[r²SCAN] Ni5Ag3 in Cmmm: net magnetization = 0.32 T, spin polarisation at the Fermi level = -62 %
[r²SCAN] NiAs-type MnSb: magnetic moment = 1.86 μB/atom [experiment: saturation moment per atom 1.76 μB (extrapolated to 0 K)]
[r²SCAN] AlPtSrZn2 in Imm2: elastic tensor component C11 = 102 GPa, elastic tensor component C12 = 41.5 GPa, elastic tensor component C13 = 69.5 GPa, elastic tensor component C22 = 106 GPa, elastic tensor component C23 = 59.0 GPa, elastic tensor component C33 = 110 GPa
[r2SCAN+rVV10] CuFO2 in C2221: absorption cross section per unit volume of a small sphere in water from 400 to 700 nm = 43 μm²/μm³, absorption cross section per unit volume of a small sphere in water from 700 to 1350 nm = 8.5 μm²/μm³
[r²SCAN] MgO6Pd3 in Cmmm: hole mass parallel to the c-axis = 0.53 m0, hole mass along the a-axis = 8.4 m0, b-axis hole mass mh,b = 26 m0
[r2SCAN+U shifted to the HSE06 gap] CaNiO9P2V in Pnma: long-wavelength refractive index = 1.78, high-frequency dielectric constant ε∞ = 3.18, refractive index n (λ = 589 nm) = 1.81, optical birefringence (λ → ∞) = 0.072, birefringence Δn at 589 nm = 0.084, constringence = 34
[r²SCAN] Fr2O12Te3Zr in R-3m: energy above the ground-state hull = 0.0 meV per atom, density = 6.59 g/cm³, DFT+SOC formation energy = -1.752 eV/atom
[r²SCAN] LaPt4B in P6/mmm: ⟨V_Bader⟩(La) = 19.7 Å³, ⟨V_Bader⟩(Pt) = 18.6 Å³, ⟨V_Bader⟩(B) = 6.4 Å³
[r2SCAN+rVV10] AuKTe in Pmma: heat of formation = -0.72 eV/atom
[GW (G0W0@r2SCAN)] AuCdCsS2 in Cmme: theoretical minimum direct band gap = 3.91 eV, quasi-particle pole strength at the valence band top = 0.78, QP renormalization factor Z_CBM = 0.82, bandgap calculated with spin–orbit coupling (SOC) = 3.53 eV, theoretical direct gap Eg,dir with spin-orbit coupling included = 3.67 eV [experiment: AuCdCsS2 (orthorhombic): band gap 3.06 eV]
[r²SCAN] LaMg10Zn2 in Fmmm: elastic tensor component C11 = 77.7 GPa, elastic tensor component C12 = 27.0 GPa, elastic tensor component C13 = 24.1 GPa, elastic tensor component C22 = 82.4 GPa, elastic tensor component C23 = 26.3 GPa, elastic tensor component C33 = 89.1 GPa
[r²SCAN] ordered W0.5Mo0.5 in Imma: intensity reflection coefficient at 450 nm = 55 %, intensity reflection coefficient at 550 nm = 58 %, intensity reflection coefficient at 633 nm = 57 %, intensity reflection coefficient at 650 nm = 56 %
[r2SCAN+U] CdCl8In2U in P2/m: on-site magnetic moment m_U = 1.88 Bohr magnetons
[r2SCAN+rVV10] C15H12N4O2 in P-1: electron effective mass = 12.00 m0
[r2SCAN+U] NpO6U2 in P-3m1: average volume per atom = 13.6 Å³ per atom
[r²SCAN] Ag2Sr2Zn3 in C2/m: average net Bader charge per Sr atom = 1.37 e, average net Bader charge per Ag atom = -0.82 e, average net Bader charge per Zn atom = -0.37 e